Computed values

* a-GeSe2, one CO molecule: PBE0-D3(BJ) on r2SCAN+rVV10 geometries (remark: not checked against measurements; a learned potential made the glass; in some cells a lower path may be missing, or counted from a lower form of the glass, or one of the path's saddles is unconfirmed, so the barrier may be too low, or what the saddle joins is unconfirmed, or the top is approximate, as no saddle converged) median diffusion barrier over 5 cells (highest point on the lowest-barrier path through the glass, relative to the lowest-energy site) 0.76 eV
* a-Nb2O5, one H2O molecule, closest guest–host pair H···O at 1.69 Å, in one cell's bottleneck centred 1.68 Å from the nearest atom of the glass without the guest: r2SCAN+rVV10 (remark: not checked against measurements; a learned potential made the glass; bonds of the glass change; for the intact gas, which may also react with the glass; what the saddle joins is unconfirmed; the barrier is only a lower bound for its path; one of the path's saddles is unconfirmed, so the barrier may be too low; a lower path may be missing; counted from a lower form of the glass) migration barrier from the lowest-energy site to the highest saddle point on the most favorable path through the glass 1.78 eV
* amorphous LaAlO3, one Kr atom: r2SCAN on r2SCAN+rVV10 geometries (remark: not checked against measurements; a learned potential made the glass; in some cells a lower path may be missing, or the energy may include a settling of the glass, or what the saddle joins is unconfirmed, or the barrier is only a lower bound for its path, or counted from a lower form of the glass) median diffusion barrier over 5 cells (highest point on the lowest-barrier path through the glass, relative to the lowest-energy site) 2.97 eV